* U2Ir2Tl (No. 127): EV93 calculated band gap 0.00 eV
* HfZrSn (No. 62), neutral Sn monovacancy (V_Sn), cell size N_atoms = 24: HSE density of states within about 0.4 eV of the Fermi level 0.703 states/eV per atom
* HfTa2Ge2 (100) (No. 127), 3.5 Å thick film: r²SCAN surface energy 2.42 J/m2
* FeB (Cmcm), Be substituting for Fe, 1 in 12: HSE density of states within about 0.4 eV of the Fermi level 0.269 states/eV per atom, spin polarisation near the Fermi level -18.88 %, net spin moment of the cell 25.08 μB, largest spin moment on one atom 2.596 μB
* 4H-SnS2 (P63mc), Au substituting for Sn, 1 in 18: HSE calculated gap between filled and empty levels 0.979 eV, net spin moment of the cell 1 μB, largest spin moment on one atom 0.264 μB
* Ti2WMoSe8 (No. 44), Cl replacing Se (Cl_Se) (site 3 of 4), substitution level 1/16: GFN1-xTB (tight binding) (remark: doubtful: it relaxed to a cell whose proportions differ from the given one's by over 8%) density of states within about 0.4 eV of the Fermi level 0.676 states/eV per atom
* Li2HgSiSe4 (No. 121): r²SCAN volume 24.0 Å³/atom
* Co4Pd5Ni4 (No. 87): GGA-PBEsol density of states within about 0.4 eV of the Fermi level 1.198 states/eV per atom, spin polarisation near the Fermi level -66.47 %, largest spin moment on one atom 1.872 μB
* NbCoCuIn (F-43m): MACE-MPA-0 (machine-learned potential) lowest optical phonon at the zone centre (negative if imaginary) 114.0 cm⁻¹
* Mg2TaPt3 (110) (No. 123), 8.1 Å thick film: r²SCAN density of states within about 0.2 eV of the Fermi level 0.549 states/eV per atom
* CdHg3Te4 (R3m), (11-20) surface, 11.5 Å film: HSE calculated band gap 1.19 eV
* Rh2In5 (No. 12): GGA-PBEsol bulk modulus 98 GPa
* Ru3RhPt2 (11-20) (No. 156), 8.1 Å thick film: r²SCAN surface energy 2.91 J/m2
* Sr2CaGa2Ge2 (Immm), (010) surface, 4.6 Å film: HSE density of states within about 0.2 eV of the Fermi level 0.682 states/eV per atom
* MgCu9Sn2 (R-3m), Zn substituting for Cu (site 1 of 3), 3.7% Zn: r²SCAN lattice constant a 4.968 Å, lattice constant c 24.20 Å, mean distance from the doped site to its 6 nearest neighbours 2.489 Å, change in volume per atom 0.693 %
* Cd4HgSeTe4 (010) (No. 8), 4.5 Å thick film: HSE calculated smallest direct gap 2.527 eV
* NiTa2O6 (P42/mnm): PBEsol+DMFT largest lasting moment of a d shell in the paramagnet 1.865 μB, largest instantaneous moment of a d shell 1.905 μB
* B2 ScPt (110) (No. 221), 6.9 Å thick film: GGA-PBEsol work function 3.78 eV
* Ba3ScPb2O9 (No. 164), Cd replacing Pb (Cd_Pb), substitution level 1/4: r²SCAN substitution energy 2.65 eV
* TlBiSSe (No. 160), Pt replacing Tl (Pt_Tl), substitution level 1/7: r²SCAN substitution energy 2.05 eV
* γ-MoC (No. 187), Si replacing C (Si_C), substitution level 1/18: r²SCAN lattice constant a 2.936 Å, lattice constant c 2.844 Å, mean distance from the doped site to its 6 nearest neighbours 2.327 Å, change in volume per atom 2.688 %
* hexagonal CdTe (10-10), 7.9 Å thick film: GGA-PBEsol electron affinity 3.88 eV [measured: CdTe (cubic, F-43m): electron affinity 4.28 eV]
* Cu2In2Sb (010) (No. 12), 11.5 Å thick film: HSE calculated band gap 0.00 eV
* scheelite-type ZrGeO4, Ca replacing Zr (Ca_Zr), substitution level 1/4: r²SCAN lattice constant a 4.915 Å, lattice constant c 10.77 Å, mean distance from the doped site to its 8 nearest neighbours 2.368 Å, change in volume per atom 3.372 %